DFT-r2SCAN gives Co5CuTe8 [F-43m, No. 216] a ⟨V_Bader⟩(Cu) of 16.9 Å3, a ⟨V_Bader⟩(Co) of 12.9 Å3 and a ⟨V_Bader⟩(Te) of 28.1 Å3.

DFT-r2SCAN gives ordered Ta0.5Nb0.5NiB [Amm2, No. 38] an EFG tensor eigenvalue V_zz for Ta of -5.12 ×10²¹ V/m², an electric field gradient asymmetry η at the tantalum nucleus of 0.68, a magnitude of the Ta quadrupole coupling constant of 392 MHz, a position of the highest-frequency peak in the tantalum NQR spectrum of 80.0 MHz, an EFG tensor eigenvalue V_zz for Nb of -2.50 ×10²¹ V/m² and an electric field gradient asymmetry η at the niobium nucleus of 0.00.

r²SCAN+rVV10 shifted to the HSE06 gap predicts that AgClFK [P63mc, No. 186] has a static refractive index n(0) of 1.67, an optical dielectric constant of 2.80, a real part of the complex refractive index at 589 nm of 1.70, a birefringence Δn at long wavelengths of 0.090, a 589 nm birefringence of 0.102 and an Abbe number V_d of 30.

DFT-r2SCAN predicts that In3Ir2Sr2 [C2/m, No. 12] has a formation energy per atom of -0.48 eV/atom.